First-principles data

β-Si3N4(0001) with 6.0 surface NH2 and 6.0 surface NH species per square nanometre, reaction N-MoF5* + NH3 + NH3 → N-MoF4(NH2)* + NH3·HF (co-reactant's ligand exchange; following N-H* + MoF6 → N-MoF5* + HF; the grafted Mo is bonded to one N of the surface; one surface proton has also moved), 1.50 nm² slab cell by rev-vdW-DF2//r²SCAN+rVV10 (remark: r2SCAN+rVV10 missed its lab check on barriers; the relay never takes the proton) => E_a (relative to the adsorbed state) 0.72 eV, energy of the transition state above the separated reactants -0.13 eV, E_b,rev from an intermediate state 0.54 eV
amorphous Ta2O5 with 4.7 OH per nm², carrying the product of O-H* + Ru(dmbd)(CO)3 → O-Ru(CO)3(dmbd·H)*, reaction Ru(CO)3(dmbd·H)* + H2 → RuH(CO)3(dmbd·H)* + H* (with that H on an atom that held the fragment), lateral cell area: 1.27 nm² by rev-vdW-DF2//r²SCAN+rVV10 (remark: not checked against measurements; one patch of a glass that a learned potential made; the precursor's own reaction is doubtful; the saddle may be that of another motion; the slab has a lower form) => activation energy E_a referenced to the adsorbed state 1.08 eV, saddle-point energy relative to the isolated reactants 0.97 eV